Simulation summary

As2Se3 (R-3m), holes in the valence band | r2SCAN+SOC (remark: The undoped crystal's own electrons and holes change the coefficient by 10 μV/K or more up to 10¹⁸ per cm³ at 600 K and up to 10¹⁹ at 900 K, and the second set's often at heavier doping and lower temperature too. Those values, of which some even have their sign reversed, hang on the gap, and on giving electrons and holes the same relaxation time. r2SCAN usually makes a gap too narrow. HSE06 gives these bands a gap of 0.74 eV) | absolute Seebeck coefficient S(T = 300 K) at doping level N = 1e+18 cm⁻³ 559 uV/K | absolute Seebeck coefficient S(T = 300 K) at doping level N = 1e+19 cm⁻³ 362 uV/K | absolute Seebeck coefficient S(T = 300 K) at doping level N = 1e+20 cm⁻³ 178 uV/K | absolute Seebeck coefficient S(T = 300 K) at doping level N = 1e+21 cm⁻³ 55 uV/K